Calculated properties

AgMnVO<sub>4</sub> (space group Pc); r2SCAN; V/N: 16 Å³ per atom
Sm3Lu3MoTe2 (space group Pnma); r2SCAN; V/N: 28 Å³ per atom
ScTiSi (space group P4/nmm); PBE; V/N: 18 Å³ per atom
UPtAu<sub>4</sub> (space group F-43m); PBE; V/N: 19 Å³ per atom